First-principles data

We ran PBE0-D3(BJ)//ωB97X-D3(BJ) on the gas-phase dissociative electron attachment e⁻ + CoCp(C2H4)2 → CoCp(C2H4)⁻ + C2H4 (remark: not checked against measurements; the double hybrid and the other functionals disagree) and found that its thermochemical threshold energy at 0 K is 0.02 eV. When one Xe atom in glassy SiO2 of low density (at the bottleneck of one simulation cell, within a ring of 9 Si and 9 O, centered 2.56 Å from the nearest atom of the unperturbed glass, shortest contact Xe···O 2.98 Å) is calculated with transition-state theory on r2SCAN+rVV10 (remark: not checked against measurements; the glass is a bond-switching model; may hold only below about 10^4 Pa; uncertain by an order of magnitude or more; a real film may be far more permeable), the log10 of the permeability in mol/(m s Pa) (that cell's, dilute gas, 25 °C) is -21.7. When a polar o-phase (Pca21) HfO2 (110) film with 8 layers of metal ions and vacuum on both sides (polar axis along c, under -3% biaxial strain, clean surfaces) is calculated with HSE06 on r2SCAN+rVV10 geometries (remark: this method missed its lab check; it may have no barrier to the lower form; only metastable; the k-mesh can miss a band edge), the ionisation energy (from the bulk band edge, mean of both faces) is 6.92 eV. We ran r2SCAN+rVV10 on a 6-atom Ag cluster on Si(111), with one H on each top Si atom (lowest form found, unreacted with the surface) (remark: this method missed its lab check; a larger cell may hold a lower, longer shape; rests on an intact structure that is metastable against reacting with the surface) and found that its binding energy per atom against isolated adatoms (positive if bound) is 1.21 eV, its energy to detach one atom as an isolated adatom is 2.00 eV, its energy per atom relative to the bulk metal is 1.33 eV, its binding energy per atom against free atoms (positive if bound) is 1.84 eV, its energy to split into adsorbed clusters of 4 and 2 atoms is 2.11 eV and its energy to split into adsorbed clusters of 3 and 3 atoms is 2.34 eV. When substitutional Se on the N site in beta-Si3N4 (3-coordinate N site, mean N–Si bond length 1.73 Å, spin-only moments 0 μB (charge +1) and 1 μB (charge 0), charge +1 in a higher-lying local minimum) is calculated with r2SCAN (remark: one charge is never the lowest (negative U); one vibration describes it poorly; such values missed their lab check), the Huang Rhys factor (charge +1, from the geometry of charge 0) is 58, the effective phonon energy (charge +1, along the +1/0 configuration coordinate) is 40 meV, the effective phonon energy (charge 0, along the +1/0 configuration coordinate) is 33 meV and the emission width at 0 K (hole capture at charge 0) is 0.55 eV. When gaseous TeMe(NCO) (name: (isocyanato)(methyl)tellurium) is calculated with binary-encounter-Bethe (BEB) theory on Hartree-Fock orbitals with an ωB97M-V threshold (remark: not checked against measurements), the electron-impact ionization rate coefficient (Maxwellian electrons, kT = 2 eV) is 5.8e-16 m³/s, the electron-impact ionization rate coefficient (Maxwellian electrons, kT = 3 eV) is 3.5e-15 m³/s, the electron-impact ionization rate coefficient (Maxwellian electrons, kT = 5 eV) is 1.9e-14 m³/s and the electron-impact ionization rate coefficient (Maxwellian electrons, kT = 10 eV) is 8.6e-14 m³/s. We ran CCSD(T)//ωB97X-D3(BJ) on dissociative electron attachment to gas-phase GaH2(OH2) yielding H⁻ and GaH(OH2) (remark: not checked against measurements) and found that its thermochemical threshold energy at 0 K is 1.05 eV. We ran HSE06 on r2SCAN geometries on a Ga atom (neighbours O at 1.80, 1.82 and 1.84 Å; nearest metal Zn at 2.77 Å; 1.89 Å from the defect) with the most spin in its sphere at an O vacancy (charge +1; the missing O was bonded to 2 Ga and 2 Zn; nearest metals Ga at 1.9 Å, Zn at 1.9 Å, Zn at 2.5 Å, Zn at 3.0 Å and Ga at 3.1 Å) in amorphous Ga-Zn oxide (Ga:Zn = 1:1) (remark: a learned potential made the glass; this form is never the stable one in HSE06) and found that its net s spin on the atom (in its PAW sphere) is 0.052 electrons, its net p spin on the atom (in its PAW sphere) is 0.066 electrons and its net d spin on the atom (in its PAW sphere) is 0.018 electrons.